Q: What does r²SCAN give for La3YN4 (Pm-3m) (remark: doubtful: the cell and its end members may not have kept one structure)?
A: The energy of mixing from LaN and YN in the Fm-3m structure is 65.68 meV/atom.

Task: estimate the rSCAN result for LaY3N4 (No. 221) (remark: doubtful: it includes the strain energy of another functional's geometry).
Answer: energy of mixing from LaN and YN in the Fm-3m structure 81.08 meV/atom